Simulation summary

BEEF-vdW predicts that Pt3NbS8 [P-3m1, trigonal] (remark: doubtful: it relaxed to a cell whose proportions differ from the given one's by over 8%) has an electronic DOS in a window of about ±0.4 eV centered on the Fermi energy of 0.327 states/eV per atom, a G_VRH of 12.97 GPa, a Hill-averaged Young's modulus of 33.70 GPa, a C11 of 110.1 GPa, a C12 of 46.03 GPa and a C13 of 9.26 GPa.

OFR2 gives W2ZrN3 [R32, rhombohedral] (using the TiW2N3 cell parameters) an electronic DOS in a window of about ±0.4 eV centered on the Fermi energy of 0.320 states/eV per atom.

LDA gives AgW5 [Cmmm, orthorhombic] an electronic DOS in a window of about ±0.4 eV centered on the Fermi energy of 0.882 states/eV per atom.

TASK predicts that Al3Ga4NSb6 [R3m, rhombohedral] has an electronic DOS in a window of about ±0.4 eV centered on the Fermi energy of 0.047 states/eV per atom.

optB88-vdW predicts that Bi6La3SbAs2 [C2/m, monoclinic] ((010) biaxial strain, ε_∥ = +1%, ε_⊥ = 0) has an electronic DOS in a window of about ±0.4 eV centered on the Fermi energy of 0.602 states/eV per atom.

rSCAN predicts that CuPd [R-3m, rhombohedral] has an electronic DOS in a window of about ±0.4 eV centered on the Fermi energy of 1.002 states/eV per atom.

SOGGA predicts that ordered BaZn0.5Cd0.5Sn [C2/m, monoclinic] has an electronic DOS in a window of about ±0.4 eV centered on the Fermi energy of 0.398 states/eV per atom.

r²SCAN gives Si3Sb4 [Fd-3m] an electronic DOS in a window of about ±0.4 eV centered on the Fermi energy of 0.577 states/eV per atom.

rVV10 gives SnGe5P6 [Cm, monoclinic] an electronic DOS in a window of about ±0.4 eV centered on the Fermi energy of 0.096 states/eV per atom, a G_VRH of 25.07 GPa, a Hill-averaged Young's modulus of 62.31 GPa and a Poisson's ratio ν_H in the Hill approximation of 0.243.

HSE06 gives ordered Sn0.375Ge0.625 [I-42m, tetragonal] an electronic DOS in a window of about ±0.4 eV centered on the Fermi energy of 0.382 states/eV per atom and a highest Gamma-point phonon wavenumber of the calculated cell of 179.6 cm⁻¹.

r²SCAN predicts that Ba2Ca2AgAu3Bi4 [Cm] has an electronic DOS in a window of about ±0.4 eV centered on the Fermi energy of 0.104 states/eV per atom.

HSE06 predicts that Ba2P [I4/mmm, tetragonal] (remark: doubtful) has an electronic DOS in a window of about ±0.4 eV centered on the Fermi energy of 0.372 states/eV per atom.

GGA-PBEsol predicts that Al3CuTi2 [R-3m, rhombohedral] has an electronic DOS in a window of about ±0.4 eV centered on the Fermi energy of 0.855 states/eV per atom, a degree of spin polarisation around E_F of -3.02 %, a highest Gamma-point phonon wavenumber of the calculated cell of 541.0 cm⁻¹ and a maximum site-projected spin moment of 0.155 μ_B.

HSE06 gives Ga3N2Sb [Cm, monoclinic] an electronic DOS in a window of about ±0.4 eV centered on the Fermi energy of 0.143 states/eV per atom.

r²SCAN predicts that ordered Ta0.75Nb0.25AsSe [Pm, monoclinic] has an electronic DOS in a window of about ±0.4 eV centered on the Fermi energy of 0.507 states/eV per atom.

AM05 predicts that In6N3PAs2 [P31m] has an electronic DOS in a window of about ±0.4 eV centered on the Fermi energy of 0.146 states/eV per atom.

LAK predicts that Mn8B3C [P422, tetragonal] has an electronic DOS in a window of about ±0.4 eV centered on the Fermi energy of 1.013 states/eV per atom.

WC predicts that B2 AlSc [Pm-3m, cubic] has an electronic DOS in a window of about ±0.4 eV centered on the Fermi energy of 0.508 states/eV per atom.

GGA-PBEsol predicts that Ti2Bi5S12 [C2/m] has an electronic DOS in a window of about ±0.4 eV centered on the Fermi energy of 0.415 states/eV per atom, a G_VRH of 18.35 GPa, a Hill-averaged Young's modulus of 49.47 GPa, a Poisson's ratio ν_H in the Hill approximation of 0.348, a polycrystalline longitudinal sound velocity of 3.724 km s⁻¹ and a transverse sound velocity v_t of the polycrystalline aggregate of 1.798 km s⁻¹.

GGA-PBEsol gives ordered Ta0.5Nb2.5V2 [Amm2, orthorhombic] an electronic DOS in a window of about ±0.4 eV centered on the Fermi energy of 1.508 states/eV per atom, a highest Gamma-point phonon wavenumber of the calculated cell of 237.9 cm⁻¹ and an E_mix (ref. Ta3V2 and Nb3V2, both I4/mmm) of 2.956 meV per atom.

LDA gives Fe2LaSrO6 [Fm-3m, cubic] an electronic DOS in a window of about ±0.4 eV centered on the Fermi energy of 0.400 states/eV per atom, a degree of spin polarisation around E_F of -55.73 % and a maximum site-projected spin moment of 2.609 μ_B.

LAK predicts that SnGaMn [I4mm, tetragonal] (+1% isotropic strain within the (001) plane) has an electronic DOS in a window of about ±0.4 eV centered on the Fermi energy of 0.486 states/eV per atom and a maximum site-projected spin moment of 3.888 μ_B.

PBEsol+SOC gives Ni5Mn [P2/m, monoclinic] an electronic DOS in a window of about ±0.4 eV centered on the Fermi energy of 1.334 states/eV per atom, a maximum site-projected spin moment of 3.180 μ_B and a largest single-atom μ_orb (magnitude) of 0.037 μ_B.

GGA-PBEsol predicts that LiNi2 [P-3m1, trigonal] has an electronic DOS in a window of about ±0.4 eV centered on the Fermi energy of 1.237 states/eV per atom, a degree of spin polarisation around E_F of -43.22 %, a highest Gamma-point phonon wavenumber of the calculated cell of 577.9 cm⁻¹ and a maximum site-projected spin moment of 0.405 μ_B.

vdW-DF-C09 predicts that Pb3NbZr2Mg6 [C2/m, monoclinic] has an electronic DOS in a window of about ±0.4 eV centered on the Fermi energy of 0.556 states/eV per atom.

r²SCAN-L predicts that CdSi [Pnma, orthorhombic] (using the MgSi cell parameters) has an electronic DOS in a window of about ±0.4 eV centered on the Fermi energy of 0.254 states/eV per atom.

WC predicts that Al9AgMoW [P312, trigonal] has an electronic DOS in a window of about ±0.4 eV centered on the Fermi energy of 0.445 states/eV per atom.

SG4 gives VTi5C3N3 [P3m1, trigonal] an electronic DOS in a window of about ±0.4 eV centered on the Fermi energy of 0.358 states/eV per atom.

GGA-PBEsol gives Pd3Se2 [R32, rhombohedral] an electronic DOS in a window of about ±0.4 eV centered on the Fermi energy of 0.370 states/eV per atom and a highest Gamma-point phonon wavenumber of the calculated cell of 223.1 cm⁻¹.

WC gives AlTa4Ge [I422, tetragonal] an electronic DOS in a window of about ±0.4 eV centered on the Fermi energy of 0.626 states/eV per atom.

HSE06 predicts that RhNiSi4 [P4/mmm, tetragonal] (remark: doubtful) has an electronic DOS in a window of about ±0.4 eV centered on the Fermi energy of 0.183 states/eV per atom.

r²SCAN+rVV10 predicts that AlMg3B8 [P6/mmm, hexagonal] has an electronic DOS in a window of about ±0.4 eV centered on the Fermi energy of 0.167 states/eV per atom.